Calculated properties

compound & space group & case & theory & remark & result \\
\hline
hexagonal Mg-Zn-In compound Mg6ZnIn2 & P-62m, No. 189 & (10-10) facet, 7.0 Å film & hybrid DFT (HSE06) & doubtful: it includes the strain energy of another functional's geometry & surface energy 0.65 J/m2 \\
tetragonal lithium copper gallium selenide LiCuGa2Se4 & I-42m, No. 121 & - & DFT (LDA) & - & theoretical width of the largest electronic gap close to EF 0.393 eV; theoretical gap between the highest occupied and lowest unoccupied levels 0.393 eV \\
trigonal sodium rhodium sulfide NaRhS2 & P-3m1, No. 164 & - & r2SCAN+rVV10 & doubtful: it includes the strain energy of another functional's geometry & formation enthalpy -0.99 eV per atom \\
tetragonal strontium silver gallium sulfide SrAg2GaS4 & I-42m, No. 121 & (1 0 0) facet, 16.8 Å film & DFT (r2SCAN) & doubtful: the cells may differ in a second way, such as a distortion that only some of them made, so their differences needn't come from the stated change & surface energy 0.46 J/m2 \\
Ta3Ti3In2 & I4mm & - & DFT (r2SCAN) & - & cell volume per atom 18.4 Å3/atom \\
orthorhombic CaAg2GeF8 & Cmmm, No. 65 & (0 1 0) facet, 11.4 Å film & r2SCAN+SOC & doubtful: it includes the strain energy of another functional's geometry & surface energy 0.11 J/m2 \\
monoclinic Ag-Cu compound Ag4Cu3 & C2/m, No. 12 & - & r2SCAN+SOC & - & cell volume per atom 14.8 Å3/atom \\
tetragonal La2Pd2PAsO2 & P4mm, No. 99 & tin substitutional on arsenic (Sn_As), 1 in 4 & vdW-DF2 & - & density of states within about 0.4 eV of the Fermi energy 0.380 states/eV per atom \\